First-principles data

Calculations on a ligand-transfer intermediate in the gas-phase reaction BBr3 + AlH3 → BHBr2 + AlH2Br (total spin 0, having both the existing and the new bonds) with PBE0-D3(BJ)//ωB97X-D3(BJ) (remark: not checked against measurements) yield an enthalpy at 298 K relative to the separated reactants of -122.2 kJ/mol. Calculations on an intermediate of the gas-phase ligand exchange B(CH3)3 + BH3 → BH(CH3)2 + BH2CH3 (singlet, with both the old and the new bonds) with r²SCAN-D4//ωB97X-D3(BJ) (remark: not checked against measurements) yield an enthalpy at 298 K relative to the separated reactants of -87.5 kJ/mol. Calculations on the reactant complex of the gas-phase reaction Hf(N(CH3)2)3Cp + SiH3NHSiH3 → Hf(N(SiH3)2)(N(CH3)2)2Cp + HN(CH3)2 (singlet; second reactant: a molecular model of an imide bridge; surface modeled: silicon nitride) with PW6B95-D3(BJ)//ωB97X-D3(BJ) (remark: not checked against measurements) yield an enthalpy at 298 K relative to the separated reactants of -34.5 kJ/mol. Calculations on the initial adduct of HfI4 with SiF(OH)(OSiH3)2 in their gas-phase reaction to form Hf(OSiF(OSiH3)2)I3 and HI (singlet; second reactant: a molecular model of a silanol beside a fluoride; surface modeled: silica) with ωB97M-V//ωB97X-D3(BJ) (remark: not checked against measurements) yield an enthalpy at 298 K relative to the separated reactants of -69.8 kJ/mol.